DFT results

wurtzite cadmium(II) telluride, -1.5% uniaxial strain along [0001]
functional: GGA-PBE
mean transverse strain ε_trans: 0.422 %

BiSc3O6 in R3, no. 146, +1% uniaxial strain along [0001]
functional: GGA-PBEsol
mean transverse strain ε_trans: -0.242 %

Cu2ZnGeTe4 in I-42m, +3% uniaxial strain along [001]
functional: GGA-PBEsol
mean transverse strain ε_trans: -1.096 %

MoNbS4 in P-6m2, no. 187, -0.5% uniaxial strain along [11-20]
functional: PBE+D3(BJ)
mean transverse strain ε_trans: 0.092 %

wurtzite gallium monophosphide in P6_3mc, no. 186, +0.5% uniaxial strain along [11-20]
functional: GGA-PBEsol
mean transverse strain ε_trans: -0.105 %

trigonal tellurium, +1% uniaxial strain along [1-100]
functional: PBE+D3(BJ)
mean transverse strain ε_trans: -0.268 %

α-moly disilicide in I4/mmm, no. 139, +2.4% uniaxial strain along [001]
functional: GGA-PBE
mean transverse strain ε_trans: -0.410 %

Ga2LuAlO6 in R3, +1% uniaxial strain along [0001]
functional: GGA-PBE
mean transverse strain ε_trans: -0.188 %

HfVSSe3 in P3m1, +0.5% uniaxial strain along [1-100]
functional: PBE+D3(BJ)
mean transverse strain ε_trans: -0.104 %

NbP in I41md, +2% uniaxial strain along [001]
functional: GGA-PBEsol
mean transverse strain ε_trans: -0.519 %

hexagonal lanthanum sesquioxide in P-3m1, no. 164, -2% uniaxial strain along [0001]
functional: GGA-PBE
mean transverse strain ε_trans: 0.510 %

SnSi4C5 in R3m, +1.6% uniaxial strain along [0001]
functional: GGA-PBE
mean transverse strain ε_trans: -0.158 %

SnMnBa2O6 in P-3m1, no. 164, -0.5% uniaxial strain along [0001]
functional: GGA-PBE
mean transverse strain ε_trans: 0.050 %

hexagonal BaTiO3 in P63/mmc, +2% uniaxial strain along [0001]
functional: GGA-PBE
mean transverse strain ε_trans: -0.429 %

LiPt6Pd in P4/mmm, -2% uniaxial strain along [001]
functional: GGA-PBE
mean transverse strain ε_trans: 0.772 %

WC-type vanadium(III) nitride, +3% uniaxial strain along [1-100]
functional: GGA-PBEsol
mean transverse strain ε_trans: -0.545 %

YSc2InN4 in I4/mmm, -1.6% uniaxial strain along [110]
functional: GGA-PBE
mean transverse strain ε_trans: 0.362 %

ScInN2 in R-3m, +2.4% uniaxial strain along [1-100]
functional: GGA-PBE
mean transverse strain ε_trans: -0.518 %

27R-carborundum, +1.5% uniaxial strain along [0001]
functional: GGA-PBEsol
mean transverse strain ε_trans: -0.133 %

CdSnSe2 in P4/mmm, no. 123, -2.4% uniaxial strain along [001]
functional: r²SCAN
mean transverse strain ε_trans: 0.436 %

Al3P2As in P3m1, +0.5% uniaxial strain along [0001]
functional: GGA-PBE
mean transverse strain ε_trans: -0.097 %

ZrHfBa2O6 in P4/mmm, no. 123, +1.5% uniaxial strain along [001]
functional: GGA-PBEsol
mean transverse strain ε_trans: -0.294 %

GaInPSb in R3m, no. 160, -1.5% uniaxial strain along [11-20]
functional: GGA-PBEsol
mean transverse strain ε_trans: 0.469 %

1T-stannic selenide, +0.5% uniaxial strain along [1-100]
functional: PBE+D3(BJ)
mean transverse strain ε_trans: -0.156 %

SnZrBa6O2 in P4/mmm, no. 123, +2% uniaxial strain along [001]
functional: DFT-LDA
mean transverse strain ε_trans: -0.459 %

Li2TaNbO6 in R-3, +0.75% uniaxial strain along [0001]
functional: GGA-PBE
mean transverse strain ε_trans: -0.230 %

TaRuSr2O6 in P4/mmm, no. 123, +1.5% uniaxial strain along [110]
functional: GGA-PBEsol
mean transverse strain ε_trans: -0.469 %

Ge2Y2Te5 in P-3m1, no. 164, -1% uniaxial strain along [1-100]
functional: rev-vdW-DF2
mean transverse strain ε_trans: 0.238 %

HfZrNbN3 in P3m1, +4.5% uniaxial strain along [0001]
functional: GGA-PBEsol
mean transverse strain ε_trans: -1.317 %

copper(I) gallium oxide (CuGaO2) in R3m, no. 160, +1.5% uniaxial strain along [11-20]
functional: GGA-PBEsol
mean transverse strain ε_trans: -0.677 %

ZnHf4Si in I422, no. 97, -2% uniaxial strain along [110]
functional: GGA-PBE
mean transverse strain ε_trans: 0.635 %

Nb2Ti7 in P-6m2, no. 187, -0.8% uniaxial strain along [0001]
functional: GGA-PBE
mean transverse strain ε_trans: 0.192 %